Calculated properties

Formula; Symmetry; Theory; Calculated band gap with spin-orbit coupling [eV]
Sc3Co2IrSn3; P-62m; r²SCAN; 0.00
Au6Bi5; Cmmm; r²SCAN; 0.00
V2WPd; Cmmm; r²SCAN; 0.00
Ti4CBi2N; P-3m1; r²SCAN; 0.00